{"compound": "Au4AgSn", "space_group": "Cmmm, #65", "method": "DFT-r2SCAN", "D(E) averaged from about 0.2 eV below to about 0.2 eV above EF [states/eV per atom]": 0.297}